Calculated properties

[DFT-r2SCAN] a-InGaO (In:Ga = 2:1), O atom (bonded to 3 In and 1 Ga; 3.13 Å from the defect) at an O vacancy holding one H (charge +1; as H on metal; the missing O was bonded to 1 In and 2 Ga; nearest metals Ga at 1.9 Å, Ga at 2.5 Å, In at 2.6 Å, In at 2.9 Å and Ga at 3.6 Å) (remark: such values missed their lab check; a learned potential made the glass): ¹⁷O quadrupole coupling C_Q (eQV_zz/h) = -1.75 MHz, ηQ = 0.78
[DFT-r2SCAN] a-GaZnO (Ga:Zn = 1:1), O atom (bonded to 1 Ga and 3 Zn; 3.86 Å from the defect) at an O vacancy holding two H (charge +2; as one H on metal and a hydroxyl; the missing O was bonded to 2 Ga and 1 Zn; nearest metals Ga at 1.8 Å, Zn at 2.2 Å, Ga at 2.9 Å, Zn at 3.1 Å and Ga at 3.2 Å) (remark: not checked against measurements; a learned potential made the glass; without the cell's charged background, about 0.2 eV higher per unit of positive charge; with the core hole its sign may differ): initial-state contribution to the O 1s binding energy shift from the average over O atoms in the defect-free film = 0.70 eV, initial-state chemical shift of the O 1s XPS binding energy from the same atom's defect-free value = 0.49 eV
[G0W0@ωB97X-D3(BJ)//ωB97X-D3(BJ)] gaseous MoO2Cl(OtBu), name: (tert-butoxo)chlorodioxomolybdenum (remark: not checked against measurements): binding energy of the occupied level numbered 7 from the HOMO, degenerate sets counted once = 13.5 eV, binding energy of the occupied level numbered 8 from the HOMO, degenerate sets counted once = 13.8 eV, binding energy of the occupied level numbered 9 from the HOMO, degenerate sets counted once = 14.0 eV, binding energy of the occupied level numbered 10 from the HOMO, degenerate sets counted once = 14.3 eV, binding energy of the occupied level numbered 11 from the HOMO, degenerate sets counted once = 14.4 eV, binding energy of the occupied level numbered 12 from the HOMO, degenerate sets counted once = 14.7 eV
[r²SCAN+rVV10] amorphous SiO2 with 4.1 OH/nm², band of the bend of OH bonded to Si (mixed with the Si-O stretch of OH bonded to Si; the higher in wavenumber of 2 such; one mode per cell) at the reacting site before the step O-H* + O-HfBr3* → (O)2HfBr2* + HBr (earlier: HfBr4 binds at O-H and loses Br as HBr), 1.5 nm² per periodic cell (remark: one small patch, and a learned potential made the glass): contribution of the assigned motion to the band = 63 %
[r²SCAN + T-matrix] cubic gallium arsenide, Sr_Ga defect, relaxed off-site Sr configuration, -1 charge state (remark: not checked against measurements; the defect's scattering is probably a little low; a charged defect's resonance can depend on the cell's size; rough, as an atom is too loosely held to be harmonic): lowest frequency of resonant phonon scattering, identified from phase shifts, sharp or broad = 1.0 THz
[HSE06 on r²SCAN geometries] amorphous InGaZnO_x (In/Ga/Zn molar ratio 3/1/1), O atom (of a hydroxyl; neighbours Ga at 1.88 Å (which has 4 O), Ga at 2.02 Å (5 O); H at 0.975 Å; 0.97 Å from the defect) at interstitial H (charge -1; as a hydroxyl; nearest metals Ga at 2.4 Å, Ga at 2.4 Å, In at 3.0 Å, In at 3.0 Å and Zn at 3.3 Å) (remark: such values missed their lab check; a learned potential made the glass; metals trap two of the electrons, and in HSE06 such forms are almost never as stable as charge +1; includes a lasting rearrangement of the glass; the sign means little, as η is near 1): ¹⁷O quadrupole coupling C_Q (eQV_zz/h) = 6.86 MHz, ηQ = 0.81
[r²SCAN molecular dynamics] H-terminated Si0.5Ge0.5(100)-(2×1), one H per dimer atom, with Cl replacing H at 6.5 nm⁻², recoil ejection of GeCl from the surface, 7.012 eV recoil along the outward surface normal applied to GeCl as a unit, 2 Ge-Ge and 1 Ge-Si surface bonds, Ge 2.05 Å beneath the topmost atom, 1.22 nm² supercell, T = 0 K, single MD trajectory: net potential-energy increase ΔEp after 15.48 fs = 0.82 eV, net potential-energy increase ΔEp after 31.79 fs = 2.37 eV, net potential-energy increase ΔEp after 50.4 fs = 3.50 eV, net potential-energy increase ΔEp after 76.49 fs = 4.10 eV, net potential-energy increase ΔEp after 100.34 fs = 4.34 eV, net potential-energy increase ΔEp after 132.13 fs = 4.82 eV
[ωB97M-V//ωB97X-D3(BJ)] gas-phase dissociative ionization e⁻ + Cr(CO)4(NMe3) → Cr(CO)3(NMe3)⁺ + CO + 2 e⁻ (remark: not checked against measurements; far from the other functionals; a ground state's spin is unsure): thermochemical threshold Eth(0 K) = 6.85 eV
[PBEsol ΔSCF on r²SCAN+rVV10 geometries] bare hexagonal La2O3(0001) surface, C atom (bonded to O and 2 C) of intact adsorbed hexafluoroacetylacetone (enol), surface coverage 0.83 nm⁻² (remark: its lab check passed, but had no case like this; a little less sure, as it converged slowly): binding energy Eb of the carbon 1s level with respect to the vacuum level of the surface without adsorbates (calibrated to one measured line) = 291.52 eV
[r²SCAN+rVV10] a parallel bilayer of MoSi2N4 with its upper layer shifted 1/6 of the cell's long diagonal from AbBcBbA AbBcBbA stacking, under a vertical pressure of 2 GPa, sites lettered from the bottom, anions in capitals, AbBcBbA BcCaCcB is at 1/3 (remark: not checked against measurements): energy (enthalpy) relative to AbBcBbA BcCaCcB stacking = 59.20 meV per unit cell, interlayer spacing d (between the facing atomic planes) = 3.058 Å, electrostatic potential step Δφ across the slab (vacuum above minus below) = 43.6 mV
[rev-vdW-DF2//r²SCAN+rVV10] (0001)-oriented β-Si3N4 covered by NH2 and NH species at respective areal densities of 6.0 and 6.0 per nm², etch step (*N)2(*NH)Ti(NH2) + HF(g) → (*N)2(*NH)TiF + NH3(g) (HF replacing NH2; Ti in place of the reacting Si atom), A_cell = 1.50 nm² (remark: not checked against measurements; a proton is already shared or passed in the adsorbed state): pre-reaction adsorption energy (negative = favorable) = -1.14 eV
[BEEF-vdW on rev-vdW-DF2 geometries] Si(111), with one OH on each top Si atom, ordered monolayer of the aminosilane C10H17NSi (O-H* + R-SiMe2(NMe2) → O-SiMe2R* + HNMe2, R = phenyl), 3.13 molecules per nm², 2 per cell (remark: this kind of calculation missed its lab check; such changes were mostly too negative; includes a rearrangement of the surface): coating-induced vacuum level shift without band bending = -0.31 eV
[DFT-r2SCAN] 3C-SiC (F-43m) with Pb on 1.56% of the Si sites (7.6×10²⁰ cm⁻³), periodic array of neutral dopants, at the undoped r2SCAN lattice, no spin-orbit coupling (remark: not checked against measurements): number of free carriers each dopant contributes to the host bands = 0.00
[r²SCAN+rVV10 in VASP] a single In adatom on monolayer 1T-SnS2 (remark: this method missed its lab check on barriers; may depend on the cell and k-mesh): minimum activation energy for surface diffusion by hopping = 0.125 eV
[r²SCAN+rVV10 on rescaled rev-vdW-DF2 geometries] atomic boron incorporated interstitially just below the (110)-oriented Nb surface, B: 1.6 at./nm², strongest-binding site 2.15–4.3 Å deep (remark: the same calculation in rev-vdW-DF2 missed its lab check on pure metals): energy change on absorbing one boron atom from BH3 gas, leaving 3/2 H2 in the gas phase (negative if energy is released) = -0.99 eV, ΔE relative to on-surface B = -0.05 eV
[DFT-r2SCAN] amorphous In-Zn oxide (In:Zn = 1:3), O atom (bonded to 2 In and 2 Zn at 2.10 to 2.20 Å), defect-free, quenched sample 5 (remark: such values missed their lab check; a learned potential made the glass): ¹⁷O quadrupole coupling C_Q (eQV_zz/h) = 3.28 MHz, ηQ = 0.71
[ωB97M-V//ωB97X-D3(BJ)] reaction WBr5(g) + SiHCl3(g) → W(SiCl3)Br4(g) + HBr(g): Eckart tunnelling factor κ at 100 °C for the highest TS = 1.4, Eckart tunnelling factor κ at 200 °C for the highest TS = 1.2, Eckart tunnelling factor κ at 300 °C for the highest TS = 1.1, Eckart tunnelling factor κ at 400 °C for the highest TS = 1.1
[G0W0@r²SCAN + r²SCAN relaxation energies] cubic Dy₂O₃, substitutional Pt impurity at the Dy site, Wyckoff 24d, CN = 6 (O), d_avg = 2.28 Å (remark: spin-orbit coupling matters here, and is left out; less sure for a partly filled d or f shell; the host's gap may be too narrow; not converged with the cell's size; not checked against measurements): (+2/+1) level relative to the valence band maximum = 1.07 eV
[harmonic transition-state theory on RPBE//rev-vdW-DF2] reaction Cu(P(CH3)3)(Cp)* + O* → Cu(P(CH3)3)* + cyclo[CH(O)CHCHCHCH]* on Cu(111) (remark: only an estimate, as no saddle converged): log10 of the site-normalized forward rate constant in s⁻¹ at unit coverages, 200 °C = 8.9, log10 of the site-normalized forward rate constant in s⁻¹ at unit coverages, 300 °C = 9.5, log10 of the site-normalized forward rate constant in s⁻¹ at unit coverages, 400 °C = 9.8, log10 of the reverse rate coefficient in s⁻¹ per surface site at 300 °C, for unit coverages of the reacting species = 12.6
[ωB97M-V/C-PCM//B3LYP-D4] reaction HOCl + GeH3(GeH3) → HCl + GeH2(OH)(GeH3) in aqueous solution, in pure water, 1 M undissociated molecules, continuum solvation only (remark: checked against only a few measurements): Gibbs free energy of reaction at 25 °C = -263.1 kJ mol⁻¹
[DFT-r2SCAN] a-InGaZnO4 obtained at a quenching rate of 3 K ps⁻¹, O atom (bonded to 1 In, 2 Ga and 1 Zn; to 2 Ga and 1 Zn without the defect; 3.83 Å from the defect) at an O vacancy with one H 2.1 Å away (charge -1; as H on metal; the missing O was bonded to 2 In, 1 Ga and 1 Zn; the metals nearest to the vacant site are In at 1.3 Å, In at 2.1 Å, Ga at 2.3 Å, Zn at 2.7 Å and Ga at 3.4 Å) (remark: such values missed their lab check; a learned potential made the glass; metals trap two of the electrons, and in HSE06 such forms are almost never as stable as charge +1): ¹⁷O quadrupole coupling C_Q (eQV_zz/h) = -3.97 MHz, ηQ = 0.67
[r²SCAN ΔSCF on r²SCAN+rVV10 geometries] hydroxylated monoclinic ZrO2(-111), with 4.5 bridging OH per nm², surface Zr atom (bonded to 6 O, and to Cl of the adsorbate; 1.5 Å below the adsorbate-free surface's top heavy atom) beside intact adsorbed SiH2Cl2, coverage 0.75 per nm² (remark: its lab check passed, but had no case like this; its calibration, in a metal, may not carry over; at best metastable, as a reacted form is lower; a bond of the surface opens; less sure for a transition metal in a compound): binding energy Eb of the zirconium 3d5/2 level with respect to the vacuum level of the surface without adsorbates (calibrated to one measured line) = 186.23 eV
[DFT-HSE06] bixbyite indium oxide, N_O–Zn_In center, charge +2, spin 1, on the In site with 6 O at a mean 2.19 Å, about C1 symmetry, nucleus: In with 5 O at 2.10 to 2.17 Å, 3.35 Å from the atom with the most spin: quadrupolar coupling constant CQ of ¹¹⁵In = 224 MHz, quadrupolar asymmetry parameter ηQ = 0.24, net spin within the atom's Voronoi cell = 0.008 electrons, site-projected net spin of s character (PAW sphere) = 0.001 electrons, spin-up minus spin-down p occupation in the atom's PAW sphere = 0.003 electrons, d-orbital spin population in the atom's PAW sphere = 0.003 electrons
[DFT-HSE06] an O vacancy with added 2 H near the interface of Al2SiO5 on GaN(0001), 0.8 Å into the amorphous Al2SiO5 from interface 1, the Ga face, (0001), of GaN against Al2SiO5 (remark: one site in one model; not checked against measurements): binding energy (positive if bound) relative to 2 separate atoms of interstitial H 2.8 Å into the amorphous Al2SiO5 (Fermi level at the CBM of GaN) = 0.08 eV